SCAN gives Zr2SiGeO8 [I-4m2, tetragonal] a volume per atom of 11 Å^3/atom.